{"compound": "CsRbKScH6", "space_group": "F-43m, cubic", "method": "HSE06", "remark": "doubtful: it includes the strain energy of another functional's geometry", "mixing energy relative to Rb2KScH6 and Cs2KScH6 in the Fm-3m structure [meV per atom]": 1.137}